We ran PW91 on a sheet of Ge4TeSe3 (remark: doubtful: it includes the strain energy of another functional's geometry) and found that its mixing enthalpy ΔH_mix with respect to GeSe and GeTe in the same 2D structure is 9.723 meV per atom. When a sheet of Ge4Te3Se is calculated with GGA-PBEsol, the mixing enthalpy ΔH_mix with respect to GeSe and GeTe in the same 2D structure is 8.198 meV per atom.